Simulation summary

We ran r2SCAN+D3(BJ)-ATM on Mg₅S₄Te in I4̄m2 and found that its static ε_r is 6.6.